Calculated properties

- zincblende InP in F-43m, S diffusing interstitially, path: the lowest for long-range travel, charge 0: DFT (r2SCAN) migration energy barrier 0.90 eV
- the reaction SiH2I2* → SiH2I* + I* on Si-terminated CoSi2(111) precovered with 5.4 Co per nm², 1.12 nm² cell: harmonic transition-state theory on rev-vdW-DF2 (remark: this method missed its lab check on clean surfaces' barriers; an adsorbed state may be short-lived; it may split as it lands; the saddle has no imaginary mode on a rigid slab; the barrier may be too low, as DFT didn't follow the whole path; an earlier saddle may be higher) lg(k_fwd/s⁻¹) at 200 °C 10.7, lg(k_fwd/s⁻¹) at 300 °C 11.0, lg(k_fwd/s⁻¹) at 400 °C 11.2
- gaseous CF2ClCF2Cl, name: 1,2-dichlorotetrafluoroethane: binary-encounter-Bethe (BEB) theory on G0W0 levels//ωB97X-D3(BJ) (remark: not checked against measurements) electron-impact TICS at 15 eV 0.644 Å², electron-impact TICS at 20 eV 2.78 Å², electron-impact TICS at 30 eV 7.03 Å², electron-impact TICS at 50 eV 11.5 Å², electron-impact TICS at 70 eV 13.0 Å², electron-impact TICS at 100 eV 13.5 Å²
- fluorinated wurtzite ZnO(10-10) with 11.9 F per nm², Br atom (bonded to 2 Zn of the surface; accepting an H bond from O) of reacted HBr (split into Br (on Zn) and H (on O)), surface coverage 0.75 nm⁻²: r2SCAN ΔSCF on r2SCAN+rVV10 geometries (remark: its lab check passed, but had no case like this; the surface is metastable, as it has a lower form; other products may be lower) Br 3d5/2 binding energy (referenced to the vacuum level of the adsorbate-free surface, calibrated to one measured line) 75.40 eV
- α-Ge, substitutional N impurity complexed with the O interstitial, at the measured lattice, charge +1, Cs symmetry, local vibrational mode: the highest of 5, an asymmetric Ge-O-Ge stretch: hybrid DFT (HSE06) harmonic wavenumber for a supercell of 64 lattice sites with single-k-point sampling 879 cm-1
- amorphous Ga-Zn oxide (Ga:Zn = 1:2), Zn atom (bonded to 4 O; 3.36 Å from the defect) (the lower in shift of 2 such) at an O vacancy holding one H (charge +1; as H on metal; the missing O was bonded to 1 Ga and 3 Zn; nearest metals Ga at 1.7 Å, Zn at 2.2 Å, Zn at 2.3 Å, Zn at 2.6 Å and Zn at 3.4 Å): DFT (r2SCAN) (remark: not checked against measurements; a learned potential made the glass; without the cell's charged background, about 0.2 eV higher per unit of positive charge; with the core hole its sign may differ) initial-state zinc 1s core-electron binding energy minus its mean value in the film without defects 0.02 eV, defect-induced initial-state shift in the Zn 1s binding energy of the same atom 0.14 eV
- bare Co(0001), ordered monolayer of the phosphonic acid C18H39O3P (R-PO(OH)2 → RPO3H* + ½ H2, R = octadecyl), 3.81 molecules per nm², 1 per cell: BEEF-vdW on rev-vdW-DF2 geometries (remark: not checked against measurements; uncertain by about 0.2 μB) ΔM_spin of the FM slab upon adsorption 0.1 μB per molecule
- amorphous In-Ga oxide (In:Ga = 1:2), O atom (bonded to 1 In and 2 Ga; 2.98 Å from the defect) at interstitial H (charge -1; as H on metal; nearest metals Ga at 1.6 Å, In at 2.1 Å, Ga at 2.8 Å, Ga at 2.8 Å and Ga at 2.8 Å): LAK on r2SCAN geometries (remark: such values missed their lab check; a learned potential made the glass; usually not the lowest form at this charge) ¹⁷O NMR quadrupolar coupling parameter C_Q 5.22 MHz
- otherwise H-covered Si(001)-2×1, band of the Ge-N stretch of NH2 bonded to Ge (mixed with the wag of NH2 bonded to Ge; one mode per cell) at the reacting site after the step NH3(g) → NH2* + H* (at the two atoms of one dimer (bare Ge and bare Ge)), 2.4 nm² cell: DFT-PBEsol (remark: not checked against measurements; the product may have lower forms) absolute IR intensity A per cell (E-field perpendicular to the surface) 0.1 km/mol
- 4H-SiC in P63mc, Mg on Si's site next to vanadium (V, which isn't a vacancy) on Si's site, 4H polytype, charge -2, spin 1/2, on the quasi-cubic site of Si and the quasi-cubic site of Si, about C1 symmetry, nucleus: Si with 4 C at 1.82 to 1.90 Å, 3.05 Å from the atom with the most spin: DD-PBE0 on HSE06 geometries local spin population from Voronoi analysis 0.005 electrons
- a-SiO2 with F coverage of 4.1 nm⁻², intact adsorbed BuPO3H2, surface coverage 0.69 nm⁻²: r2SCAN on r2SCAN+rVV10 geometries (remark: one small patch, and a learned potential made the glass; the surface is metastable, as it has a lower form) vacuum-level shift upon adsorption (vs. the adsorbate-free surface) -0.80 eV
- adsorbate-free Cu (100) facet, C atom (in C5MoO5; bonded to O and Mo, and to Cu of the surface; one of 4 alike) of reacted Mo(CO)6 (split into C5MoO5 (on Cu) and CO (on Cu)), surface coverage 0.99 nm⁻²: PBEsol ΔSCF on r2SCAN+rVV10 geometries (remark: not checked against measurements; other products may be lower) C 1s core-level shift (work function of the adsorbate-free surface added) with respect to C bound to O and Mo in gaseous molybdenum hexacarbonyl -2.69 eV
- the reaction Mo((CH3)3CN)2Cl2* + Si* → Mo((CH3)3CN)2Cl* + SiCl* on Mo(110) precovered with 11.4 Si per nm², 1.75 nm² cell: harmonic transition-state theory on optB88-vdW//rev-vdW-DF2 (remark: the same calculation in rev-vdW-DF2 missed its lab check on clean surfaces' barriers; the surface itself rearranges; an adsorbed state may be short-lived; may be too fast, as any rise to the separated fragments isn't counted) base-10 logarithm of the per-site forward rate constant in s⁻¹ at 200 °C and unit coverages 7.7, base-10 logarithm of the per-site forward rate constant in s⁻¹ at 300 °C and unit coverages 8.6, base-10 logarithm of the per-site forward rate constant in s⁻¹ at 400 °C and unit coverages 9.2
- RuO2 in P42/mnm, rutile-type structure, in shear on (110) along [001], other stresses relaxed: RPBE shear force per unit deformed area at 1.4% shear strain 1.55 GPa, shear force per unit deformed area at 3.5% shear strain 3.87 GPa, shear force per unit deformed area at 7% shear strain 7.70 GPa, shear force per unit deformed area at 10.5% shear strain 11.4 GPa, shear force per unit deformed area at 14% shear strain 15.0 GPa, shear force per unit deformed area at 17.5% shear strain 18.3 GPa
- T-phase (P42/nmc) Hf0.5Zr0.5O2 (112) film with 8 layers of metal ions and vacuum on both sides, top and bottom each with 1 replacement(s) of one O by 2 F per 37 Å² cell, alternating atomic layers of Hf and Zr, (hkl) in the 3.6 × 3.6 × 5.2 Å setting: r2SCAN+rVV10 (remark: not checked against measurements; it may have no barrier to the lower form; only metastable) mean bond length of F bound to 1 cation (at the face with the lower vacuum level) 1.93 Å, mean Bader charge of F bound to 1 cation (at the face with the lower vacuum level) -0.71 e, mean d(M–O_3c) on the lower-E_vac face 2.10 Å, Bader charge averaged over O sites bound to 3 cations on the face of lower vacuum level -1.30 e
- reaction Al(CH3)3* → Al(CH3)2* + CH3* on Al/Sc-terminated Al3Sc(111) precovered with 5.2 I per nm², 1.16 nm² surface supercell: rev-vdW-DF2 (remark: this method puts whole depositions too far uphill; the layer rearranges into a higher form than its reference, and a lower one may exist) reaction energy at infinite separation of the adsorbed species -0.23 eV
- gaseous PH2F, name: fluorophosphine: binary-encounter-Bethe (BEB) theory on Hartree-Fock orbitals with an ωB97M-V threshold (remark: this method missed its lab check) maximum total EI cross section 4.77 Å²
- an O vacancy with added 2 H near the interface of SiO2 on GaN(1-100), 0.7 Å into the amorphous SiO2 from interface 1: HISS (remark: one site in one model; not checked against measurements) total energy gain from adding 2 free H atoms, charge state +1 throughout 4.89 eV, total energy gain from adding 2 free H atoms, charge state 0 throughout 4.52 eV, binding energy of 2 H atoms with respect to free atoms, positive for bound, Fermi level at the GaN conduction-band edge 4.52 eV
- germanium monovacancy near the interface of HfO2 with the (001) face of germanium, 0.5 Å into the Ge from interface 1, the upper (001) face of Ge against HfO2, at a site bonded to 2 Ge + 2 O, Fermi level at the VBM of Ge, against Ge: hybrid DFT (HSE06) (remark: one site in one model; includes a wider rearrangement of the stack; not checked against measurements) E^f (q = 0) -0.01 eV, E^f (q = -1) 0.48 eV
- interstitial-type O defect near the boundary of non-crystalline HfO2 on non-crystalline InGaZnO4, 0.7 Å deep in amorphous InGaZnO4 measured from interface 2, +1 state with 1 Hf, 1 In and 1 O neighbours, -2 state with 2 Hf and 1 In neighbours: DFT (r2SCAN) (remark: one site in one model; one charge is only metastable; the glass itself may hold the carrier; the defect moves or rebonds away from this site; the same calculation in HSE06 missed its lab check) (0/-2) charge transition level above the a-InGaZnO4 VBM 1.61 eV
- γ-InSe (R3m) with Br on 2% of the Se sites (3.4×10²⁰ cm⁻³), bulk layered crystal, periodic array of neutral dopants, site beside 3 In (in its layer's upper half, along z), at the undoped r2SCAN+rVV10 lattice, site symmetry 3m: r2SCAN on r2SCAN+rVV10 geometries (remark: not checked against measurements; another form is close in energy, and other methods may prefer it) SOC correction to EF − EC in a rigid-band model of the pristine host at equal electron density -0.003 eV
- amorphous In-Ga-Zn oxide (In:Ga:Zn = 2:3:1), Ga atom (bonded to 5 O; 2.92 Å from the defect) at an O vacancy holding one H (charge -1; as H on metal; the missing O was bonded to 2 In, 1 Ga and 1 Zn; nearest metals In at 1.7 Å, Zn at 2.2 Å, Ga at 2.3 Å, In at 3.1 Å and Ga at 3.4 Å): DFT (r2SCAN) (remark: not checked against measurements; a learned potential made the glass; it may ionize in a larger cell; metals trap two of the electrons, and in HSE06 such forms are almost never as stable as charge +1; without the cell's charged background, about 0.2 eV higher per unit of positive charge; with the core hole its sign may differ) initial-state gallium 1s core-electron binding energy minus its mean value in the film without defects 0.20 eV, defect-induced initial-state shift in the Ga 1s binding energy of the same atom 0.06 eV
- ZB GaAs, Si substitutional on Ga complexed with a Ga-site vacancy, ground-state configuration in each charge state: DFT (r2SCAN) (remark: the spin is unsure) Ω_rel at q = 0 -17.0 Å^3, minimum dE_f/dε over defect orientations for biaxial tensile strain in the (001) plane, charge state 0 59 meV/%, max. slope of formation energy vs. (001) biaxial tensile strain across orientational variants of the defect, charge 0 102 meV/%, lowest slope of formation energy vs. tensile strain among defect orientations, uniaxial stress along [110], charge 0 -3 meV/%, strain derivative of the defect formation energy for uniaxial stress along [110] (tensile strain positive), charge state 0, maximum over defect orientations 65 meV/%
- β-Si3N4(0001) with 6.0 NH2 and 6.0 NH per nm², band of the less bonded N-H stretch of hydrogen-bonded NH2 bonded to Hf and Si (one mode per cell) at the reacting site after the step N-H* + HfI4 → N-HfI3* + HI, 1.5 nm² cell: r2SCAN+rVV10 (remark: the product may have lower forms) average length of the bonds undergoing the stretching vibration 1.022 Å, bond-projected interatomic force constant in Cartesian coordinates 38.1 eV/Å², H···I hydrogen-bond length 2.76 Å